Within r2SCAN+D4, LaCuO (lanthanum copper oxide) (P4/nmm) (on the lattice of LaAuO) is found to have a density of states within about 0.2 eV of the Fermi level of 0.217 states/eV per atom. SrZn2In intermetallic (F-43m) was studied in DFT (r2SCAN) (remark: doubtful), where its mean Fermi velocity equals 10.41 10⁵ m/s. Within PET-OMat-S (machine-learned potential), AgAl6IrNi2Pt2 (I4mm) is found to have a shear modulus (Hill average) of 47.23 GPa, a Young's modulus (Hill average) of 129.3 GPa, a highest zone-centre vibration of the computed cell of 349.7 cm⁻¹, a Poisson's ratio (Hill average) of 0.369, a longitudinal speed of sound in a polycrystal of 4.850 km/s and a transverse speed of sound in a polycrystal of 2.213 km/s. Within vdW-DF-cx, Al4As3InN2 (R3m) is found to have a density of states within about 0.2 eV of the Fermi level of 0.087 states/eV per atom. V2In3 intermetallic (C2/m) was studied in SevenNet-l3i5 (machine-learned potential) (remark: doubtful: it relaxed to a cell whose proportions differ from the given one's by over 8%), where its bulk modulus equals 78 GPa. Within DFT (PBEsol), HfPdAgGa intermetallic (F-43m) (remark: without LO-TO splitting) is found to have a highest zone-center phonon of 148 cm⁻¹. Within r2SCAN+rVV10, CoSi (Immm) is found to have a density of states within about 0.2 eV of the Fermi level of 0.519 states/eV per atom and a mean Fermi velocity of 3.054 10⁵ m/s. LiCuGa2O4 (lithium copper gallium oxide) (P-6m2) was studied in hybrid DFT (HSE06) (remark: without LO-TO splitting), where its highest zone-center phonon equals 918 cm⁻¹. Within DFT (PBEsol), CdGaInSe2Te2 (C2) (at 2 GPa) is found to have a volume of 29 Å³ per atom. CdPbSe2 (cadmium lead selenide) (C2/m) was studied in DFT (r2SCAN), where its formation energy equals -0.7 eV per atom. BaZrN2 (barium zirconium nitride) (P4/nmm) (at 8 GPa) was studied in DFT (PBEsol), where its lowest optical phonon at the zone centre (negative if imaginary) equals 86.29 cm⁻¹. Within DFT (PBEsol), ZnNiH3 (zinc nickel hydride) (Pm-3m) is found to have a theoretical band gap of 0.0 eV. Rb4KH5 (rubidium potassium hydride) (R-3m) was studied in DFT (r2SCAN), where its density equals 2.452 g/cm³, its mean distance to the nearest neighbour equals 2.958 Å, its lattice constant a equals 4.194 Å, its lattice constant c equals 51.48 Å and its mean distance from the Rb site to its 6 nearest neighbours equals 2.987 Å. Within rev-vdW-DF2, VCu2 intermetallic (Cmcm) (on the lattice of VAu2) is found to have a magnetic moment of 0.0 μB per atom. Mn3CdN (manganese cadmium nitride) (Pm-3m) was studied in PBEsol+DMFT (remark: not the ground state), where its largest lasting moment of a d shell in the paramagnet equals 3.274 μB and its largest instantaneous moment of a d shell equals 3.482 μB. Within DFT (r2SCAN), Pt4Pd6LiAu intermetallic (I4/mmm) is found to have a lowest optical phonon at the zone centre (negative if imaginary) of 54.29 cm⁻¹. Within DFT (PBEsol), C2FeMnY4Zn2 (I4/mmm) is found to have a formation energy of -0.4 eV per atom. Within DFT (r2SCAN), Au2SnInSb (gold tin indium antimonide) (P3m1) is found to have a theoretical band gap of 0.0 eV. Within r2SCAN-L, K2CuIrH6 (potassium copper iridium hydride) (P-3m1) is found to have a volume of 14 Å³ per atom. Ga4Sb2SnTe (I-42m) (at 8 GPa) was studied in DFT (LDA), where its theoretical band gap equals 0.6 eV. RbNa5H6 (rubidium sodium hydride) (P-62m) was studied in SevenNet-l3i5 (machine-learned potential) (remark: doubtful: the cell and its end members may not have kept one structure), where its energy of mixing from NaH and RbH in the P63/mmc structure equals 39.9 meV/atom. Hf2Mn (I4/mmm) was studied in PET-OMat-S (machine-learned potential), where its elastic constant C44 equals 14.04 GPa, its Poisson's ratio (Hill average) equals 0.392, its longitudinal speed of sound in a polycrystal equals 3.460 km/s, its transverse speed of sound in a polycrystal equals 1.461 km/s and its elastic Debye temperature equals 187.8 K. Within DFT (LDA), AlS3Si (P-31m) is found to have a formation energy of -0.9 eV per atom. Within vdW-DF-C09, YNiAgZn intermetallic (R3m) is found to have a volume of 18 Å³ per atom. Within r2SCAN+D3(BJ), CH5NO2 (Pc) (at 3 GPa) is found to have a lowest optical phonon at the zone centre (negative if imaginary) of 53.46 cm⁻¹. As4Ga4InP (R3m) (at 1 GPa) was studied in hybrid DFT (HSE06), where its lowest optical phonon at the zone centre (negative if imaginary) equals 40.67 cm⁻¹. Sc3As2Se (Immm) was studied in hybrid DFT (HSE06), where its volume equals 20 Å³ per atom. zinc-blende magnesium selenide was studied in SOGGA11 (remark: without LO-TO splitting), where its highest zone-center phonon equals 254 cm⁻¹. Within DFT (PBEsol), Sc2CrMn2Fe intermetallic (C2/m) (remark: doubtful) is found to have a density of states within about 0.2 eV of the Fermi level of 0.897 states/eV per atom, a spin polarisation near the Fermi level of 19.23 %, a shear modulus (Hill average) of 54.12 GPa, a Young's modulus (Hill average) of 145.4 GPa, a largest spin moment on one atom of 1.247 μB and a Poisson's ratio (Hill average) of 0.344. Within vdW-DF3-opt1, CdIr4Si2Sr4Tl (I4mm) is found to have a density of states within about 0.4 eV of the Fermi level of 0.433 states/eV per atom. AgSbSn2 (P4/mmm) was studied in DFT (PBEsol) (remark: without LO-TO splitting), where its highest zone-center phonon equals 107 cm⁻¹. Br2ClHRb4 (P2/m) was studied in DFT (LDA), where its volume equals 33 Å³ per atom.